First-principles data

We ran r2SCAN on BaPdPu2S4 (space group Cmcm, no. 63) and found that its magnetization M is 1.25 μ_B/atom.

We ran r2SCAN on MgMn2B6 (space group Immm) and found that its d_NN(B–B) is 1.71 angstrom, its first-neighbor distance r(Mn–B) is 2.08 angstrom and its first-neighbor distance r(Mg–B) is 2.78 angstrom.

When Ti6WRh5 (space group Cmmm, no. 65) is calculated with r2SCAN, the Fermi-level density of states is 0.92 per eV per atom.

When G-La2Si2O7 (space group P2_1/c, no. 14) is calculated with r2SCAN, the n(La 5d) per atom summed over filled states is 1.1, the barycentre of the filled part of the La 5d band referenced to the valence band edge E_v is -2.33 eV, the n(La 4f) per atom summed over filled states is 0.2, the barycentre of the filled part of the La 4f band referenced to the valence band edge E_v is -1.36 eV, the n(Si 3p) per atom summed over filled states is 0.9 and the barycentre of the filled part of the Si 3p band referenced to the valence band edge E_v is -3.55 eV.

We ran r2SCAN+rVV10 on orthorhombic BaCl2 (space group Pnma, no. 62) and found that its average atomic basin volume of barium from Bader analysis is 25.8 Å³ and its average atomic basin volume of chlorine from Bader analysis is 30.5 Å³.

We ran r2SCAN on La5Sc2Mg (space group I4mm, no. 107) and found that its average atomic basin volume of lanthanum from Bader analysis is 35.1 Å³, its average atomic basin volume of scandium from Bader analysis is 26.4 Å³ and its average atomic basin volume of magnesium from Bader analysis is 27.0 Å³.

When LiPuO2 (space group P2_1/c, no. 14) is calculated with HSE06, the computed energy band gap is 2.24 eV.

We ran r2SCAN on Gd9Bi5O5 (space group P4/n) (remark: metallic, and in good metals electrons carry most of the heat) and found that its K/μ is 1.98, its speed of longitudinal sound waves is 3.70 km s⁻¹, its shear sound velocity is 2.03 km s⁻¹, its average sound velocity is 2.26 km s⁻¹, its Debye temperature is 233 K and its κ_min is 0.52 W/m·K.